DFT results

baddeleyite-type HfO2, complex formed by a H interstitial and O-site S (H(i)–S(O)), on the O site with 3 Hf neighbours at a mean 2.08 Å, net spin 1 μB at charge 0 and 0 μB at charge -1; HSE06 (remark: one charge is never the lowest (negative U); the host also self-traps holes; such values missed their lab check); FWHM at 0 K of the luminescence from hole capture by a centre of charge -1: 0.49 eV